| Compound | Space group | Case | Method | Remark | Electron effective mass [m_e] |
|---|---|---|---|---|---|
| KNbO3 | Amm2 | at 10 GPa | AM05 | - | 0.41 |
| CdPO2F | P21/m, no. 11 | - | vdW-DF2 | doubtful | 1.41 |
| C6H2B2Cl2Se4 | P-1, no. 2 | at 2 GPa | HSE06+D3 | - | 1.11 |
| C20H28Br2O4 | P21/c, no. 14 | at 2 GPa | rVV10 | doubtful: two programs disagree under rVV10 | 7.74 |
| C2Br3N | P21/c, no. 14 | at 1.5 GPa | rVV10 | - | 1.77 |
| V2Mg2O7 | P-1, no. 2 | - | r2SCAN+D3(BJ) | doubtful | 4.34 |
| beta-Ga2Se3 | - | - | GLLB-SC | - | 0.18 |
| Hf2ZrBaO7 | C2, no. 5 | - | PBEsol | doubtful | 0.89 |
| CsNaBr2 | P4/nmm | - | r²SCAN | - | 0.37 |
| Ba2PbAsBi | Cmc21 | - | r²SCAN | doubtful: the gap is so narrow that the bands may be inverted | 1.00 |
| SnSi2O6 | C222 | -2.4% biaxial strain in the (001) plane | rev-vdW-DF2 | - | 0.59 |
| C28H12F4N4O2S2 | P-1 | - | PBEsol+D3 | doubtful: the gap is so narrow that the bands may be inverted | 2.40 |
| NbTaLa2O8 | C2, no. 5 | -0.8% biaxial strain in the (100) plane | TASK | - | 3.13 |
| LuScH4F2 | I4/mmm | - | r²SCAN | - | 0.85 |
| As2SSe2 | C2/m, no. 12 | at 0.5 GPa | r2SCAN+D4 | - | 0.17 |
| scheelite-type SrMoO4 | I41/a | - | rVV10 | - | 2.40 |